transformation of SiF2(OSiH3)2 plus NH2OH into SiF2(ONH2)(OSiH3) plus SiH3(OH) under aqueous conditions, undissociated molecules at 1 mol/L in pure water, no explicit solvent; LC-ωPBE-D3(BJ)/SMD//B3LYP-D4 (remark: checked against only a few measurements); Gibbs energy of reaction at 25 °C: 27.2 kJ/mol
transformation of H2O plus GeH2(OH)(SiH3) into H2 plus GeH(OH)2(SiH3) under aqueous conditions, undissociated molecules at 1 mol/L in pure water, no explicit solvent; DLPNO-CCSD(T)/CBS//B3LYP-D4 plus ωB97M-V/SMD solvation (remark: checked against only a few measurements); Gibbs energy of reaction at 25 °C: -15.1 kJ/mol
aqueous reaction Si(NH2)3(NHSi(NH2)3) + H3PO4 → Si(NH2)4 + Si(NH2)3(OP(O)(OH)2), undissociated molecules at 1 mol/L in pure water, no explicit solvent; ωB97M-V/C-PCM//B3LYP-D4 (remark: checked against only a few measurements); Gibbs energy of reaction at 25 °C: -69.6 kJ/mol
transformation of HF plus SiH2(OH)(SiH2OH) into SiH2F(OH) plus SiH3(OH) under aqueous conditions, undissociated molecules at 1 mol/L in pure water, no explicit solvent; PBE0-D3(BJ)/SMD//B3LYP-D4 (remark: checked against only a few measurements; the continuum hydrates HF too weakly); Gibbs energy of reaction at 25 °C: -139.7 kJ/mol
transformation of Si(OH)3(OCH2CH3) plus HF into CH3CH2OH plus SiF(OH)3 under aqueous conditions, undissociated molecules at 1 mol/L in pure water, no explicit solvent; r2SCAN-D4/SMD//B3LYP-D4 (remark: checked against only a few measurements; the continuum hydrates HF too weakly); Gibbs energy of reaction at 25 °C: -46.6 kJ/mol
H3PO4 + SiF2(OH)(NHSiH3) → SiH3(NH2) + SiF2(OH)(OP(O)(OH)2) in aqueous solution, undissociated molecules at 1 mol/L in pure water, no explicit solvent; ωB97M-V/SMD//B3LYP-D4 (remark: checked against only a few measurements); Gibbs energy of reaction at 25 °C: -10.6 kJ/mol; electronic energy of reaction: -14.5 kJ/mol
aqueous reaction HF + H4O6Si2 (SMILES O[Si]1(O)O[Si](O)(O)O1) → Si(OH)3(OSiF(OH)2), undissociated molecules at 1 mol/L in pure water, no explicit solvent; LC-ωPBE-D3(BJ)/SMD//B3LYP-D4 (remark: checked against only a few measurements; the continuum hydrates HF too weakly); Gibbs energy of reaction at 25 °C: -107.9 kJ/mol
aqueous reaction C6H15FSi4 (SMILES F[Si]12C[SiH]3C[SiH](C[SiH](C3)C1)C2) + H2O → C6H17FOSi4 (SMILES C[SiH]1C[SiH]2C[SiH](C1)C[Si](O)(F)C2), undissociated molecules at 1 mol/L in pure water, no explicit solvent; ωB97M-V/C-PCM//B3LYP-D4 (remark: checked against only a few measurements); Gibbs energy of reaction at 25 °C: -60.0 kJ/mol